{"formula": "a-As₀.₂₉Te₀.₇₁", "xc": "DFT-r2SCAN", "static dielectric constant": 24.652}
{"formula": "a-Ti₀.₃₃Bi₀.₃₁Ta₀.₂₄La₀.₁₂O₁.₉", "xc": "DFT-r2SCAN", "remark": "a learned potential made the glass", "static dielectric constant": 32.046}
{"formula": "a-In₀.₁Se₀.₁₉S₀.₇₁", "xc": "DFT-r2SCAN", "static dielectric constant": 7.787}
{"formula": "a-Sb₀.₁₆Te₀.₆₉Se₀.₁₅", "xc": "DFT-r2SCAN", "static dielectric constant": 30.783}
{"formula": "a-Sb₀.₂₂Te₀.₆₅Se₀.₁₃", "xc": "DFT-r2SCAN", "static dielectric constant": 33.959}
{"formula": "a-Sb₀.₂₇Te₀.₃₅Se₀.₃₈", "xc": "DFT-r2SCAN", "static dielectric constant": 28.383}
{"formula": "a-As₀.₁₇Te₀.₃Se₀.₅₃", "xc": "DFT-r2SCAN", "static dielectric constant": 15.372}
{"formula": "a-Bi₀.₁₆Nb₀.₁₅Te₀.₆₉O₂", "xc": "DFT-r2SCAN", "remark": "a learned potential made the glass", "static dielectric constant": 26.606}
{"formula": "a-Sb₀.₃₁Se₀.₆₉", "xc": "DFT-r2SCAN", "static dielectric constant": 18.365}
{"formula": "a-Sb₀.₁₃Te₀.₄₉Se₀.₃₈", "xc": "DFT-r2SCAN", "static dielectric constant": 21.664}
{"formula": "a-Ge₀.₀₆Te₀.₆Se₀.₃₄", "xc": "DFT-r2SCAN", "static dielectric constant": 20.788}
{"formula": "a-As₀.₀₇Sb₀.₀₇Te₀.₈₆", "xc": "DFT-r2SCAN", "static dielectric constant": 34.740}
{"formula": "amorphous Ga38Bi36Te26 oxide", "xc": "DFT-r2SCAN", "remark": "a learned potential made the glass", "static dielectric constant": 21.703}
{"formula": "a-In₀.₀₅Te₀.₄Se₀.₅₅", "xc": "DFT-r2SCAN", "static dielectric constant": 17.340}
{"formula": "a-Sb₀.₂₃Se₀.₅₁S₀.₂₆", "xc": "DFT-r2SCAN", "static dielectric constant": 12.068}
{"formula": "amorphous Bi40Ga27Ti16Te17 oxide", "xc": "DFT-r2SCAN", "remark": "a learned potential made the glass", "static dielectric constant": 22.383}
{"formula": "a-As₀.₁₃Te₀.₈₇", "xc": "DFT-r2SCAN", "static dielectric constant": 25.596}
{"formula": "a-Ga₀.₂₈Se₀.₇₂", "xc": "DFT-r2SCAN", "static dielectric constant": 10.789}
{"formula": "a-As₀.₁₉Te₀.₈₁", "xc": "DFT-r2SCAN", "static dielectric constant": 31.370}
{"formula": "amorphous As5Te81Se14", "xc": "DFT-r2SCAN", "static dielectric constant": 27.173}
{"formula": "a-Sb₀.₁₅Te₀.₇₅Se₀.₁", "xc": "DFT-r2SCAN", "static dielectric constant": 36.205}
{"formula": "a-As₀.₁₆Sb₀.₁₆Se₀.₁₅S₀.₅₃", "xc": "DFT-r2SCAN", "static dielectric constant": 10.675}